DFT results

At the PET-OMAD-S (machine-learned potential) level, monoclinic tungsten molybdenum nitride W₃Mo₂N₅ (space group Cm, #8) shows a B0 of 346 GPa.